Computed values

At the vdW-DF-cx level, Cs₃AlF₆ (caesium hexafluoroaluminate) in I4/mmm, no. 139 shows a calculated band gap of 5.93 eV.

At the MACE-MPA-0 (machine-learned potential) level, LaMnCoP₂ in F222, no. 22 shows a shear modulus (Hill average) of 46.16 GPa, a Young's modulus (Hill average) of 119.4 GPa, a Poisson's ratio (Hill average) of 0.293, a longitudinal speed of sound in a polycrystal of 4.876 km/s, a transverse speed of sound in a polycrystal of 2.637 km/s and an elastic Debye temperature of 349.6 K.

At the rVV10 level, C₆H₁₅N₃O₇ in P2₁, no. 4 shows a lowest optical phonon at the zone centre (negative if imaginary) of 45.55 cm⁻¹.

At the LDA level, LiAlC in P63/mmc shows a mean electron effective mass of 0.32 m_e.

At the optPBE-vdW level, TiPdGeSi in Pmn2₁, no. 31 shows a calculated band gap of 0.00 eV.

According to MACE-MPA-0 (machine-learned potential), Pd₄Ag₅ in Immm, no. 71 (fixed Pd₄Cu₅ cell) has a shear modulus (Hill average) of 85.98 GPa, a Young's modulus (Hill average) of 238.3 GPa, a Poisson's ratio (Hill average) of 0.386, a longitudinal speed of sound in a polycrystal of 5.955 km/s, a transverse speed of sound in a polycrystal of 2.566 km/s and an elastic Debye temperature of 361.3 K.

At the r2SCAN level, Hf2S3Se in R3m (on the lattice of Mo2S3Se) shows a density of states within about 0.4 eV of the Fermi level of 0.384 states/eV per atom.

At the HSEsol level, GeTiO₃ in P4mm, no. 99 (at a pressure of 4 GPa) shows a mean electron effective mass of 0.37 m_e.